## indium interstitial near the heterointerface of an amorphous Al2O3 film on amorphous InGa3Zn2O8, 3.8 Å into the amorphous InGa3Zn2O8 from interface 1, bonded to 5 O at charge +3
r²SCAN results
remark: one site in one model; shallow levels aren't counted; includes a wider rearrangement of the stack; the defect moves or rebonds away from this site
stable charge state across the a-InGa3Zn2O8 band gap: 3 e